DFT results

1. CoCl2(10-14), ligand transfer Cl* + H(Me2amd) → Me2amd* + HCl (Me2amd = N,N'-dimethylacetamidinate), which hands Me2amd to a top Co atom (originally bonded to 5 Cl), 1.49 nm^2 surface supercell: r²SCAN+rVV10 (remark: the saddle may be that of another motion) N-Co distance at the transition state (a bond that the reaction forms) 1.99 Å, H-Cl distance at the transition state (a bond that the reaction forms) 1.29 Å, H-N distance at the transition state (a bond that the reaction breaks) 2.36 Å, Cl-Co distance at the transition state (a bond that the reaction breaks) 2.63 Å, lower bound on the transition state's imaginary frequency 108 cm-1